First-principles data

formula	case	method	remark	effective formation energy at 300 °C relative to the stoichiometric bulk crystal [eV]
extra Si atom adsorbed on the terminating Si layer of MnP-type RhSi(001)	unreconstructed surface, lowest-energy termination	DFT-PBEsol	not checked against measurements; its lowest form is Si vacancy plus 2 × Si adatom; a lower form of the defect may exist; this ideal face wouldn't be stable in equilibrium	-0.20
Al monovacancy on the mixed Al–Zr termination of L1_2-ordered Al<sub>3</sub>Zr(111)	ideal bulk-truncated surface	RPBE	not checked against measurements	1.63
single Si adatom on the Ru/Si-terminated surface of the CsCl-type RuSi(110) slab	ideal bulk-truncated surface	RPBE	not checked against measurements	0.22
the Al adatom on Al-terminated θ-CuAl2(001)	ideal cut, lowest-energy termination	DFT-PBEsol	not checked against measurements	0.53
the Rh vacancy on Al/Rh-terminated CsCl-type RhAl(211)	ideal cut	RPBE	not checked against measurements; this ideal face wouldn't be stable in equilibrium	0.08
the Sc adatom on Si-terminated CrB-type ScSi(110)	ideal cut, lowest-energy termination	DFT-PBEsol	not checked against measurements; uses lower magnetic states in which it wasn't relaxed; this ideal face wouldn't be stable in equilibrium	0.02
ruthenium adatom on the Al termination of CsCl-type RuAl(111)	unreconstructed surface, lowest-energy termination	DFT-PBEsol	not checked against measurements; this ideal face wouldn't be stable in equilibrium; uses lower magnetic states in which it wasn't relaxed	0.33
Si adatom on Si-terminated fluorite CoSi2(111)	unreconstructed surface, lowest-energy termination	RPBE	not checked against measurements; its lowest form is Si on Co's site plus Co adatom; this ideal face wouldn't be stable in equilibrium	-0.53